CaMnO2 (space group C2/m) by GGA-PBE -> shortest Mn–X distance (X in the first shell) 2.272 angstrom, longest center-to-vertex distance in the Mn coordination polyhedron 2.287 angstrom
MnMgOS (space group Cm, no. 8) by GGA-PBE -> shortest Mn–X distance (X in the first shell) 2.293 angstrom, longest center-to-vertex distance in the Mn coordination polyhedron 2.416 angstrom
Mn2SrO4 (space group C2/c, no. 15) by GGA-PBE -> shortest Mn–X distance (X in the first shell) 1.883 angstrom, longest center-to-vertex distance in the Mn coordination polyhedron 1.901 angstrom
MnPb4S2Te3 (space group C2/m, no. 12) by GGA-PBEsol -> shortest Mn–X distance (X in the first shell) 2.550 angstrom, longest center-to-vertex distance in the Mn coordination polyhedron 3.071 angstrom
Mn2CuAsSe4 (space group Cm, no. 8) by GGA-PBEsol -> shortest Mn–X distance (X in the first shell) 2.407 angstrom, longest center-to-vertex distance in the Mn coordination polyhedron 2.508 angstrom
Cr2MnS4 (space group C2/m, no. 12) by GGA-PBEsol -> shortest Mn–X distance (X in the first shell) 2.417 angstrom, longest center-to-vertex distance in the Mn coordination polyhedron 2.452 angstrom
AlMn2Sb (space group P2_1, no. 4) by GGA-PBE -> shortest Mn–X distance (X in the first shell) 2.514 angstrom, longest center-to-vertex distance in the Mn coordination polyhedron 3.129 angstrom
MnTaGe4 (space group C2/m, no. 12) by GGA-PBEsol -> shortest Mn–X distance (X in the first shell) 2.594 angstrom, longest center-to-vertex distance in the Mn coordination polyhedron 2.836 angstrom
MnZnS2 (space group Cm) by GGA-PBEsol -> shortest Mn–X distance (X in the first shell) 2.296 angstrom, longest center-to-vertex distance in the Mn coordination polyhedron 2.369 angstrom